DFT-PBE run on Ga₅As₃Sb₂(010) surface [Cm], 6.3 Å thin film finished: mean NN distance = 2.530 angstrom, film thickness t from the outermost nuclear positions = 4.910 angstrom, minimum interatomic distance = 2.471 angstrom
DFT-PBEsol run on CoB(010) surface [Cmcm], 7.1 Å thin film finished: mean NN distance = 1.949 angstrom, film thickness t from the outermost nuclear positions = 5.477 angstrom, minimum interatomic distance = 1.852 angstrom
DFT-PBEsol run on CoAl₂, (001)-oriented film, ca. 8 Å thick, outermost aluminum exchanged for gallium finished: mean NN distance = 2.489 angstrom, distance between the outermost atomic planes = 6.911 angstrom, minimum distance d_min from a substitution site to any atom in the rest of the slab = 2.537 angstrom
DFT-PBE run on PtPd(110) surface [I4₁/amd], 9.8 Å thin film finished: mean NN distance = 2.699 angstrom, film thickness t from the outermost nuclear positions = 8.361 angstrom, minimum interatomic distance = 2.645 angstrom